Simulation summary

compound & system & theory & remark & reaction threshold energy from thermochemistry at 0 K [eV] \\
\hline
gas-phase dipolar dissociation ZrCl$_{3}$(OSiH$_{3}$) + e⁻ → ZrCl$_{3}$⁻ + SiH$_{3}$O⁺ (rearranged) + e⁻ & - & ωB97M-V//ωB97X-D3(BJ) & not checked against measurements; a ground state's spin is unsure & 10.36 \\
the gas-phase dissociative ionization e⁻ + EtC≡CEt → CH3CH2CC⁺ (rearranged) + C2H5 + 2 e⁻ & parent molecule: 3-hexyne & B2GP-PLYP-D3(BJ)//ωB97X-D3(BJ) & this method's mean absolute error is over its lab check's limit & 13.13 \\
the gas-phase dissociative ionization e⁻ + GeH3(NEtMe) → GeH3 + NEtMe⁺ (rearranged) + 2 e⁻ & - & CCSD(T)//ωB97X-D3(BJ) & not checked against measurements & 8.28 \\
reaction Ni(CO)(PH$_{3}$)(g) + e⁻ → Ni(CO)(g) + PH$_{3}$⁺(g) + 2e⁻ & - & PBE0-D3(BJ)//ωB97X-D3(BJ) & not checked against measurements & 11.28 \\
gas-phase dissociative ionization e⁻ + Ru(NMe2)2 → Ru(NMe2) + NMe2⁺ + 2 e⁻ & - & B2GP-PLYP-D3(BJ)//ωB97X-D3(BJ) & not checked against measurements; a ground state's spin is unsure; the ion is taken intact, though it has a lower isomer & 11.83 \\
the gas-phase dissociative ionization e⁻ + HfHF3 → HfF3 + H⁺ + 2 e⁻ & - & ωB97M-V//ωB97X-D3(BJ) & not checked against measurements & 16.90 \\
gas-phase negative ion formation via e⁻ + Sc(SiH$_{3}$)Cl$_{2}$ → Sc(SiH$_{3}$)Cl + Cl⁻ & - & r2SCAN-D4//ωB97X-D3(BJ) & not checked against measurements & 1.79 \\
gas-phase dissociative ionization e⁻ + BMe(OiPr) → BMe + OiPr⁺ (rearranged) + 2 e⁻ & - & PBE0-D3(BJ)//ωB97X-D3(BJ) & not checked against measurements & 10.55 \\
the gas-phase dissociative electron attachment e⁻ + TiCp2Cl → TiCpCl⁻ + Cp & - & r2SCAN-D4//ωB97X-D3(BJ) & not checked against measurements; a ground state's spin is unsure & 2.88 \\
gas-phase dissociative ionization e⁻ + Nb(NtBu)Br2 → Nb(NtBu)Br + Br⁺ + 2 e⁻ & - & B2GP-PLYP-D3(BJ)//ωB97X-D3(BJ) & not checked against measurements & 16.11 \\
gas-phase negative ion formation via e⁻ + CHCl → CCl + H⁻ & - & CCSD(T)//ωB97X-D3(BJ) & not checked against measurements; a ground state's spin is unsure; spin-contaminated & 2.57 \\
gas-phase DEA channel Ir(N$_{2}$) + e⁻ → Ir⁻ + N$_{2}$ & - & CCSD(T)//ωB97X-D3(BJ) & not checked against measurements & -0.74 \\
gas-phase dissociative ionization e⁻ + C6H5F → C6H4F⁺ (SMILES Fc1[c]cccc1) + H + 2 e⁻ & parent molecule: fluorobenzene & PBE0-D3(BJ)//ωB97X-D3(BJ) & - & 13.76 \\
gas-phase dissociative ionization e⁻ + SiMe3I → SiMe2I⁺ + CH3 + 2 e⁻ & - & CCSD(T)//ωB97X-D3(BJ) & not checked against measurements & 10.52 \\
gas-phase dissociative electron attachment e⁻ + GaMe2(NCO) → GaMe2 + NCO⁻ & - & CCSD(T)//ωB97X-D3(BJ) & not checked against measurements & 1.20 \\
gas-phase dissociative electron attachment e⁻ + ZnMeCl → ZnCl + CH3⁻ & - & B2GP-PLYP-D3(BJ)//ωB97X-D3(BJ) & not checked against measurements & 3.17 \\
the gas-phase dissociative electron attachment e⁻ + In(dmp) → In + dmp⁻ & dmp: 3-dimethylaminopropyl & CCSD(T)//ωB97X-D3(BJ) & not checked against measurements & 2.46 \\
gas-phase negative ion formation via e⁻ + NbF$_{2}$Cl$_{3}$ → NbF$_{2}$Cl$_{2}$ + Cl⁻ & - & B2GP-PLYP-D3(BJ)//ωB97X-D3(BJ) & not checked against measurements & -0.20 \\
gas-phase negative ion formation via e⁻ + TeF$_{3}$ → TeF$_{2}$ + F⁻ & - & r2SCAN-D4//ωB97X-D3(BJ) & not checked against measurements & 0.24 \\
gas-phase dissociative electron attachment e⁻ + SeMe(NHMe) → Se(NHMe) + CH3⁻ & - & CCSD(T)//ωB97X-D3(BJ) & not checked against measurements & 2.24 \\
the gas-phase ion-pair formation e⁻ + PMe2(OtBu) → PMe2⁻ + OtBu⁺ (rearranged) + e⁻ & - & ωB97M-V//ωB97X-D3(BJ) & not checked against measurements & 8.93 \\
reaction Ge(SiCl$_{3}$)Cl$_{3}$(g) + e⁻ → GeCl$_{3}$(g) + SiCl$_{3}$⁺(g) + 2e⁻ & - & B2GP-PLYP-D3(BJ)//ωB97X-D3(BJ) & not checked against measurements & 10.82 \\
the gas-phase ion-pair formation e⁻ + MoF5(NH2) → MoF5⁻ + NH2⁺ + e⁻ & - & CCSD(T)//ωB97X-D3(BJ) & not checked against measurements; a large triples correction & 10.05 \\
reaction CF$_{3}$CF$_{2}$CHF$_{2}$(g) + e⁻ → C$_{2}$F$_{5}$⁻(g) + CHF$_{2}$(g) & parent molecule: 1,1,1,2,2,3,3-heptafluoropropane & ωB97M-V//ωB97X-D3(BJ) & not checked against measurements & 2.00 \\